Computed values

Formula; Symmetry; System; Functional; Remark; Work function [eV]
uranium boron carbide (UBC); Cmcm; (100) slab, 7.2 Å slab; SG4; -; 3.25
Pt5Rh; Cmmm; (100) slab, 7.8 Å slab; DFT-PBEsol; -; 5.64
In2Ag2Ba; P4/nmm; (100) slab, 9.5 Å slab; DFT-PBEsol; doubtful: the cells may differ in a second way, such as a distortion that only some of them made, so their differences needn't come from the stated change; 3.55
PdCrAs; P-62m; (10-10) slab, 16.8 Å slab; DFT-PBEsol; -; 4.59
ReWSe4; Pmmn; sheet, 1-layer slab; HSE06+D3(BJ); -; 4.43
Zn3Ag4; I4/mmm; (100) slab, 7.6 Å slab; DFT-PBEsol; -; 4.20
TiIn; -; (001) film, about 10 Å thick ({10-10} on the underlying hexagonal axes), with Ga for the outermost In; SOGGA; -; 4.59
Mo3Ta; Fm-3m; (110) slab, 13.4 Å slab; SCAN+rVV10; -; 4.62